1. zirconium dodecaboride (ZrB12) (Fm-3m): optB88-vdW density of states within about 0.4 eV of the Fermi level 0.101 states/eV per atom
2. In2ZnTi9 (P4/mmm): DFT-HSE06 density of states within about 0.4 eV of the Fermi level 0.848 states/eV per atom
3. Cd2SnSiAs4 (I-42m): DFT (LDA) density of states within about 0.4 eV of the Fermi level 0.177 states/eV per atom
4. Pt2TiSSe5 (P3m1), neutral selenium vacancy (V_Se) (site 2 of 5), 36-atom simulation cell: HSE06+D3(BJ) density of states within about 0.4 eV of the Fermi level 0.156 states/eV per atom
5. Al4AuPt3La2 (P-4m2), neutral platinum vacancy (V_Pt) (5-fold site), 40-atom simulation cell: r²SCAN+SOC density of states within about 0.4 eV of the Fermi level 0.610 states/eV per atom
6. TaTi2Ge (P4/mmm): HSE03 density of states within about 0.4 eV of the Fermi level 0.642 states/eV per atom
7. ordered CuIn1.5Ga0.5 (P-4m2): r²SCAN+SOC density of states within about 0.4 eV of the Fermi level 0.301 states/eV per atom
8. Pt4TiSe5Te5 (P3m1), bromine dopant on a tellurium site (Br_Te) (site 2 of 5), 1/15 substitution: r²SCAN+D3(BJ) density of states within about 0.4 eV of the Fermi level 0.370 states/eV per atom, spin polarisation near the Fermi level 8.86 %, net spin moment of the cell 0.350 μB, largest spin moment on one atom 0.147 μB
9. IrW3 (Pm-3n): DFT-HSE06 density of states within about 0.4 eV of the Fermi level 0.706 states/eV per atom
10. Ni2ZrSi2 (I4/mmm), ruthenium dopant on a silicon site (Ru_Si), 1/10 substitution: DFT-HSE06 density of states within about 0.4 eV of the Fermi level 0.400 states/eV per atom
11. Hf4S4SeTe3 (P3m1), phosphorus dopant on a sulfur site (P_S) (site 2 of 4), 1/12 substitution: rVV10 density of states within about 0.4 eV of the Fermi level 0.263 states/eV per atom
12. titanium (Ti) (P6/mmm): vdW-DF3-opt2 density of states within about 0.4 eV of the Fermi level 1.211 states/eV per atom